DFT results

Compound	Symmetry	Theory	Remark	Frequency of the most intense Raman mode above 50 cm⁻¹ [cm⁻¹]
orthorhombic strontium diiodide	Pbca, No. 61	r²SCAN+D3	with a line 65% as strong at 61 cm⁻¹	106